Simulation summary

formula	space group	case	functional	energy relative to the unstrained cell [meV/atom]	mean in-plane stress, positive in tension [GPa]
Ca3Hg2	P4/mbm, tetragonal	under biaxial strain of -0.75% in the (110) plane	DFT (PBE)	0.508	-0.372